At the optB86b-vdW level, GeS (P21/m) shows a theoretical density of 4.16 g/cm3 and an energy relative to the most stable decomposition products of 18 meV/atom. Experimentally, GeS (amorphous) has a density of 3.31 g/cm³ (red-brown form, specific gravity).
According to r²SCAN+rVV10, AgO$_4$Tc (I4$_1$/amd) has a theoretical density of 4.97 g/cm3, an energy relative to the most stable decomposition products of 59 meV/atom and a cohesion energy of 4.70 eV atom⁻¹.
According to r²SCAN+rVV10, NbPo$_3$ (Cmcm) has a theoretical density of 10.16 g/cm3, an energy relative to the most stable decomposition products of 8 meV/atom, a cohesion energy of 3.73 eV atom⁻¹ and a N(E$_F$) of 0.53 per eV per atom.
At the r2SCAN meta-GGA level, IrO$_4$Rh (P$\bar{4}$2$_1$m) shows a theoretical density of 9.47 g/cm3, an energy relative to the most stable decomposition products of -4 meV/atom, a cohesion energy of 4.96 eV atom⁻¹ and a N(E$_F$) of 0.33 per eV per atom.
At the r2SCAN meta-GGA level, As$_2$Fe$_2$Mn$_3$S (I4/mmm) shows a theoretical density of 6.15 g/cm3, an energy relative to the most stable decomposition products of 48 meV/atom, a cohesion energy of 3.92 eV atom⁻¹ and a N(E$_F$) of 0.15 per eV per atom.
According to r²SCAN+rVV10, As$_2$GaIn (Pna2$_1$) has a theoretical density of 5.52 g/cm3, an energy relative to the most stable decomposition products of 16 meV/atom and a cohesion energy of 3.33 eV atom⁻¹.
According to r2SCAN meta-GGA, CrSi2-type Ge$_2$Ta has a theoretical density of 11.26 g/cm3, an energy relative to the most stable decomposition products of 26 meV/atom, a cohesion energy of 5.41 eV atom⁻¹ and a N(E$_F$) of 0.39 per eV per atom. When Ge2Ta (P6222) is measured, the density is 11.28 g/cm³ (CrSi2 type, pycnometric).
At the r²SCAN+U level, K$_2$NiO$_4$Ti (Pca2$_1$) shows a theoretical density of 3.27 g/cm3 and an energy relative to the most stable decomposition products of 92 meV/atom.
At the r²SCAN+rVV10 level, Au$_8$CdHg$_3$O$_{16}$ (P$\bar{4}$) shows a theoretical density of 11.73 g/cm3 and a cohesion energy of 3.26 eV atom⁻¹.
At the vdW-DF3-opt2 level, GeNa$_2$Pt$_2$ (C2/c) shows a theoretical density of 8.22 g/cm3, an energy relative to the most stable decomposition products of 2 meV/atom and a N(E$_F$) of 0.25 per eV per atom.
At the r²SCAN+rVV10 level, Ca$_3$I$_2$Sn (P$\bar{3}$m1) shows a theoretical density of 3.73 g/cm3, an energy relative to the most stable decomposition products of 240 meV/atom, a cohesion energy of 3.24 eV atom⁻¹ and a N(E$_F$) of 0.70 per eV per atom.
At the r²SCAN+U level, BeMgO$_8$Ti$_2$V$_2$ (Cmc2$_1$) shows a theoretical density of 4.15 g/cm3 and an energy relative to the most stable decomposition products of 39 meV/atom.
At the r2SCAN meta-GGA level, CuZnVO₄(OH) (P2₁2₁2₁) shows a theoretical density of 4.41 g/cm3 and a cohesion energy of 4.64 eV atom⁻¹.
At the r2SCAN meta-GGA level, Ir$_3$Si$_2$ (R$\bar{3}$c) shows a theoretical density of 14.70 g/cm3, an energy relative to the most stable decomposition products of 227 meV/atom, a cohesion energy of 6.59 eV atom⁻¹ and a N(E$_F$) of 0.49 per eV per atom. As measured, Ir3Si2 (hexagonal, P63/mmc) has a density of 15.22 g/cm³.
According to r²SCAN+rVV10, Pt$_7$S$_8$ (Pmmm) has a theoretical density of 9.56 g/cm3, an energy relative to the most stable decomposition products of 76 meV/atom, a cohesion energy of 4.92 eV atom⁻¹ and a N(E$_F$) of 0.22 per eV per atom.
According to r2SCAN meta-GGA, Ge$_3$WZr$_4$ (P$\bar{3}$1m) has a theoretical density of 8.49 g/cm3, an energy relative to the most stable decomposition products of 83 meV/atom, a cohesion energy of 6.01 eV atom⁻¹ and a N(E$_F$) of 0.47 per eV per atom.